Calculated properties

Task: estimate the DFT (r2SCAN) result for the (1 3 0) surface plane of W$_{3}$BeB$_{3}$ [Cmcm, #63].
Answer: WF 4.9 eV

Task: estimate the r2SCAN+rVV10 result for NaSr2Hf4Zn12 [R3m].
Answer: mass density 7.27 g/cm3, ΔE vs. competing phases 33 meV atom⁻¹, cohesive energy 2.98 eV/atom and total DOS at the Fermi energy 0.36 per eV per atom

Q: What does r2SCAN+rVV10 give for the (1 3 0) surface plane of CsLaZnTe$_{3}$ [Cmcm, #63]?
A: The surface formation energy is 0.3 J m-2.

Q: What does DFT (r2SCAN) give for Ta3NbNi12 [P4/mmm]?
A: The magnetization M is 0.0 Bohr magnetons per atom.

Q: What does r2SCAN+U give for CrTi$_{23}$O$_{48}$ [P1, #1] (element: O)?
A: The E$_{f}$(V_O) at the surface is 3.86 eV.

Q: What does DFT (r2SCAN) give for HoOs$_{2}$B$_{2}$ [Fddd, #70] (remark: 4f moments left out)?
A: The magnetization M is 0.0 Bohr magnetons per atom.

Q: What does r2SCAN+rVV10 give for Ta$_{3}$Ir$_{4}$Al$_{2}$Sb$_{3}$ [P$\bar{4}$2m, #111]?
A: The compression modulus is 189 GPa.

Task: estimate the DFT (r2SCAN) result for a neutral Hf vacancy in HfPt$_{3}$ [P6$_{3}$/mmc, #194] (under hafnium-rich conditions).
Answer: formation enthalpy 5.8 eV

Q: What does rev-vdW-DF2 give for Cs2Th2As3 [R-3m]?
A: The ΔE$_{f}$ is -1.0 eV/atom.

Task: estimate the revTPSS result for BaZr$_{4}$N$_{6}$ [P2/c, #13].
Answer: mass density 5.70 g/cm3

Q: What does DFT (r2SCAN) give for Cr$_{2}$AlB$_{2}$ [Cmmm, #65]?
A: The shear modulus of elasticity is 183 GPa and the Young's modulus E is 423 GPa.

Task: estimate the r2SCAN+rVV10 result for La2GaO2Cl [P4/nmm].
Answer: volume per atom 21 A^3/atom